Calculated properties

crystal	symmetry	system	theory	result
rhombohedral Mg4ZnS5 (magnesium zinc sulfide)	R3m	-1.5% [11-20] uniaxial strain	HSE	unit-cell edge length a 3.969 angstrom; c-axis lattice parameter 48.80 angstrom; mass per unit volume 2.443 g cm⁻³; average nearest-neighbour interatomic distance 2.410 angstrom; shortest S nearest-neighbour distance 2.347 angstrom; distance from S to its farthest first-shell neighbor 2.451 angstrom
monoclinic Nb3 S7 Te1 W1	Pm	biaxial ε_∥ = -1.2%, (001) plane	r2SCAN+rVV10	unit-cell edge length a 5.719 angstrom; b-axis length 3.305 angstrom; c-axis lattice parameter 12.64 angstrom; mass per unit volume 5.662 g cm⁻³; average nearest-neighbour interatomic distance 2.461 angstrom; shortest W nearest-neighbour distance 2.392 angstrom